Computed values

Task: estimate the LDA result for Sc₂GeS in P3m1 (remark: doubtful: it includes the strain energy of another functional's geometry).
Answer: energy of formation -1.4 eV/atom

Task: estimate the PET-OMat-S (machine-learned potential) result for NaGaAs in C2/m.
Answer: energy of formation -0.4 eV/atom

Q: What does r2SCAN give for Nb₆IrCo in I4/mmm (remark: doubtful: it includes the strain energy of another functional's geometry)?
A: The energy of formation is -0.1 eV/atom.

Q: What does r2SCAN give for Pb₃Se₄ in C2/m?
A: The energy of formation is -0.4 eV/atom.

Task: estimate the PBEsol result for Ti₃Pt in Pm-3m.
Answer: energy of formation -0.5 eV/atom

Q: What does r2SCAN give for AgCu in R-3m?
A: The energy of formation is 0.1 eV/atom.

Q: What does rVV10 give for Ba₂CdPb₇ in P-4m2 (remark: doubtful: it includes the strain energy of another functional's geometry)?
A: The energy of formation is -0.2 eV/atom.

Q: What does MS-B86bl give for Sr3Ca3As4Sb2 in P-62m?
A: The energy of formation is -1.1 eV/atom.

Task: estimate the RPA@r2SCAN result for CaSO in Imm2.
Answer: energy of formation -1.9 eV/atom

Task: estimate the PBEsol result for Au₇Al in I4/mmm.
Answer: energy of formation -0.1 eV/atom

Q: What does PBEsol give for Tl₅HF₄ in C2/m?
A: The energy of formation is -1.2 eV/atom.

Q: What does SOGGA give for CuHf₂Sb₃ in P-4m2?
A: The energy of formation is -0.4 eV/atom.

Task: estimate the PBEsol result for Cs₂AuP in Cmcm.
Answer: energy of formation -0.5 eV/atom

Q: What does PBEsol give for Ti₄Co₈Sn₃Si in R-3m?
A: The energy of formation is -0.5 eV/atom.

Task: estimate the mBEEF result for MnCo₄MgAl₂ in Pmmm (remark: doubtful: it includes the strain energy of another functional's geometry).
Answer: energy of formation -0.3 eV/atom

Task: estimate the TM result for Cd₂Hg₂STe₃ in P3m1.
Answer: energy of formation -0.2 eV/atom

Q: What does vdW-DF3-opt2 give for KAsSeTe in R3m (remark: doubtful: it includes the strain energy of another functional's geometry)?
A: The energy of formation is -0.5 eV/atom.

In experiments on NaBH4 (Fm-3m), the formation enthalpy is -191.84 kJ/mol (single crystal, 298.15 K, solution calorimetry).
Task: estimate the LDA result for NaBH4 in Cmcm.
Answer: energy of formation -0.4 eV/atom

Q: What does r2SCAN give for Zr₂FeNi₉ in P4/mmm?
A: The energy of formation is -0.3 eV/atom.

Task: estimate the PET-OMAD-S (machine-learned potential) result for Ba₂MgN₂ in I4/mmm.
Answer: energy of formation -0.4 eV/atom

Q: What does r2SCAN give for In₆S₂Te₇ in C2/m?
A: The energy of formation is -0.4 eV/atom.

Q: What does rev-vdW-DF2 give for As4Te3 in R-3m?
A: The energy of formation is 0.0 eV/atom.

Task: estimate the r2SCAN result for MgMn2Sn2O5 in Cm (remark: not the ground state; doubtful: it includes the strain energy of another functional's geometry).
Answer: energy of formation -1.8 eV/atom

Q: What does HSE06 give for Zr₄FeCu₃ in P4/mmm?
A: The energy of formation is -0.1 eV/atom.

Task: estimate the SCAN result for Ag₂HgGeS₄ in I-42m.
Answer: energy of formation -0.3 eV/atom

Task: estimate the AM05 result for NbAlCo in P6₃/mmc.
Answer: energy of formation -0.3 eV/atom

Q: What does SevenNet-0 (machine-learned potential) give for Y₅Ti₃N₈ in R-3m (C2/m chemical order, 50% hetero-pairs)?
A: The energy of formation is -1.6 eV/atom.

Task: estimate the SevenNet-0 (machine-learned potential) result for CaBiPO₆ in P312.
Answer: energy of formation -1.8 eV/atom

Q: What does PBEsol give for CaPd₆Bi in Cmmm?
A: The energy of formation is -0.4 eV/atom.

Task: estimate the PBEsol result for CuInSbS₄ in Imma.
Answer: energy of formation -0.4 eV/atom

Q: What does PBEsol give for Cd₃HgSeTe₃ in P3m1?
A: The energy of formation is -0.3 eV/atom.

Task: estimate the r2SCAN+rVV10 result for Nb₄Ru₅Ag in C2/m.
Answer: energy of formation -0.1 eV/atom